Computed values

[Ce(SO4)(OH)(H2O)7]⁺ in aqueous solution, tricapped trigonal prismatic, singlet, ligand bound by 1 sulfuryl O; ligand, in any protonation state: sulfate / B3LYP-D4/C-PCM with no outer waters / Ce–O_sulfuryl distance: 2.281 Å / d(Ce–OH): 2.091 Å / shortest Ce–O(aqua) bond length: 2.492 Å / longest Ce–water bond distance: 2.671 Å